Computed values

Crystal & Space group & Case & Method & Remark & Result \\
\hline
LiCrBr4 & - & neutral chromium monovacancy in a sheet, 36-atom cell & r2SCAN & - & net spin magnetisation per cell 12 μ_B; maximum spin magnetic moment on a single atom 2.963 μ_B \\
La4AlSbSe2 & P2/m & - & HSE12s & - & electronic DOS in a window of about ±0.4 eV centered on the Fermi energy 0.389 states/eV per atom \\
delafossite silver aluminium oxide & R-3m & germanium replacing silver, 14.3% Ge & LDA & doubtful & net spin magnetisation per cell 0.098 μ_B; maximum spin magnetic moment on a single atom 0.021 μ_B \\
HfZrAsP & P63mc & niobium replacing zirconium, 1 in 8 & OFR2 & - & electronic DOS in a window of about ±0.4 eV centered on the Fermi energy 0.287 states/eV per atom \\
CsTlO2 & R-3m & (11-20) surface, 7.1 Å film & WC & doubtful: it includes the strain energy of another functional's geometry & specific surface energy 0.29 J/m² \\
Ta3Ti2VC6 & P-1 & molybdenum replacing tantalum (site 2 of 2), 1 in 6 & HSEsol & - & electronic DOS in a window of about ±0.4 eV centered on the Fermi energy 0.264 states/eV per atom \\
Ta2MoCo8Ni & P3m1 & neutral tantalum monovacancy (next to 10 Co, 3 Ni and 3 Ta), 36-atom cell, from the pure elements & HSE06 & doubtful: it includes the strain energy of another functional's geometry & defect formation enthalpy ΔHf 2.29 eV \\
Mg3Zn8Al & R3m & - & r2SCAN & - & lattice parameter a 5.130 Å; cell length c 25.01 Å \\